crystal & symmetry & system & method & remark & result \\
\hline
Nb$_{2}$CrFe & P4/mmm, No. 123 & (110) surface plane, 8.6 Å thick & DFT (PBE) & doubtful: it includes the strain energy of another functional's geometry & surface energy per unit area 2.39 J m⁻² \\
Al2GaInN4(100) slab & I-4, #82 & 6.8 Å film & DFT (PBEsol) & - & ionization potential (IP) 4.78 eV \\
Rb2CaHfSe4 & C2/m & - & DFT (PBEsol) & - & calculated minimum vertical band gap 0.980 eV \\
ZrTiN$_{2}$ & Cmmm, No. 65 & - & DFT-LDA & - & electronic DOS in a window of about ±0.4 eV centered on the Fermi energy 0.365 states/eV per atom \\